Computed values

* Ba₂La₂Sb₃ (space group I2₁3): r2SCAN density ρ 5.95 g/cc, energy above the lowest-energy combination of other phases 55 meV/atom, cohesion energy 4.12 eV per atom, N(E_F) 0.51 per eV per atom